Simulation summary

α-cristobalite SiO2(101) with 4.9 single silanols per nm², band of the O-C stretch of CH3 bonded to O (mixed with the skeletal bend at Hf bonded to five O; the 3rd highest in wavenumber of 3 such; one mode per cell) at the reacting site after the step O-H* + Hf(OMe)4 → O-Hf(OMe)3* + MeOH, 1.6 nm² cell / PBEsol (remark: such values missed their lab check in r2SCAN+rVV10; the product may have lower forms) / harmonic wavenumber 1066 cm-1
AlN(10-10) surface with each top-layer Al capped by one NH2 and each top-layer N by one H, band of the antisymmetric N-H stretch of weakly hydrogen-bonded NH2 bonded to Al (3 modes per cell) at the reacting site after the step N-H* + HfCl4 → N-HfCl3* + HCl, 0.9 nm² cell / rev-vdW-DF2 (remark: the product may have lower forms) / harmonic wavenumber (intensity-weighted mean) 3442 cm-1